DFT results

TaNbCN in R3m, #160, neutral N vacancy, 28-atom cell by DFT-PBEsol -> D(E) averaged from about 0.4 eV below to about 0.4 eV above E_F 0.323 states/eV per atom
NaLiGa2S4 in I-4, #82 by PW91 -> cell volume per atom 22 Å³ per atom
WVS3Se in P3m1, #156, Cr at the vanadium position, 1 in 4 by DFT (LDA) (remark: doubtful: it includes the strain energy of another functional's geometry) -> substitution energy 0.7 eV
GeC3Si6 in Cm, #8, neutral Si vacancy (site 6 of 6), 30-atom cell, from the pure elements by PET-OMat-S (machine-learned potential) -> formation enthalpy 1.4 eV